DFT results

compound  symmetry  theory  result
Ca5Sn3O  I4/mcm  r2SCAN  Ca 3d contribution to N(E_F) in states per eV per Ca atom 0.26; Sn 5s contribution to N(E_F) in states per eV per Sn atom 0.005; Sn 5p contribution to N(E_F) in states per eV per Sn atom 0.83; O 2p contribution to N(E_F) in states per eV per O atom 0.017
Pd5AuAl3  P63/mcm  r2SCAN  Pd 4d contribution to N(E_F) in states per eV per Pd atom 0.22; Au 5d contribution to N(E_F) in states per eV per Au atom 0.12; Al 3p contribution to N(E_F) in states per eV per Al atom 0.37
Pd₄Te₃Se₂  C2/m  r2SCAN  Pd 4d contribution to N(E_F) in states per eV per Pd atom 0.30; Te 5s contribution to N(E_F) in states per eV per Te atom 0.029; Te 5p contribution to N(E_F) in states per eV per Te atom 0.50; Se 4p contribution to N(E_F) in states per eV per Se atom 0.35
PdAlIrO₆  P3̄1c  r2SCAN  Pd 4d contribution to N(E_F) in states per eV per Pd atom 0.42; Al 3p contribution to N(E_F) in states per eV per Al atom 0.011; Ir 5d contribution to N(E_F) in states per eV per Ir atom 0.78; O 2p contribution to N(E_F) in states per eV per O atom 0.26
Pt3Sn4  R-3m  r2SCAN  Pt 5d contribution to N(E_F) in states per eV per Pt atom 0.20; Sn 5s contribution to N(E_F) in states per eV per Sn atom 0.078; Sn 5p contribution to N(E_F) in states per eV per Sn atom 0.27
VPd15In4  P4/mmm  r2SCAN  V 3d contribution to N(E_F) in states per eV per V atom 1.29; Pd 4d contribution to N(E_F) in states per eV per Pd atom 0.58; In 5s contribution to N(E_F) in states per eV per In atom 0.15; In 5p contribution to N(E_F) in states per eV per In atom 0.16
BaNb₇O₉  P4/mmm  r2SCAN  Ba 5d contribution to N(E_F) in states per eV per Ba atom 0.028; Nb 4d contribution to N(E_F) in states per eV per Nb atom 0.43; O 2p contribution to N(E_F) in states per eV per O atom 0.031
Ni3Ge4  C2/m  r2SCAN  Ni 3d contribution to N(E_F) in states per eV per Ni atom 0.44; Ge 4s contribution to N(E_F) in states per eV per Ge atom 0.048; Ge 4p contribution to N(E_F) in states per eV per Ge atom 0.30
La₆IrPt₃  P2₁/c  r2SCAN  La 5d contribution to N(E_F) in states per eV per La atom 0.98; La 4f contribution to N(E_F) in states per eV per La atom 0.096; Ir 5d contribution to N(E_F) in states per eV per Ir atom 0.13; Pt 5d contribution to N(E_F) in states per eV per Pt atom 0.095
FeNi5As  P4/mmm  r2SCAN  Fe 3d contribution to N(E_F) in states per eV per Fe atom 0.15; Ni 3d contribution to N(E_F) in states per eV per Ni atom 0.31; As 4s contribution to N(E_F) in states per eV per As atom 0.027; As 4p contribution to N(E_F) in states per eV per As atom 0.20
MnIr₅Al₄  P4/mmm  r2SCAN  Mn 3d contribution to N(E_F) in states per eV per Mn atom 0.18; Ir 5d contribution to N(E_F) in states per eV per Ir atom 0.18; Al 3p contribution to N(E_F) in states per eV per Al atom 0.049
GaSn₄  C2/m  r2SCAN  Ga 4s contribution to N(E_F) in states per eV per Ga atom 0.099; Ga 4p contribution to N(E_F) in states per eV per Ga atom 0.28; Sn 5s contribution to N(E_F) in states per eV per Sn atom 0.078; Sn 5p contribution to N(E_F) in states per eV per Sn atom 0.41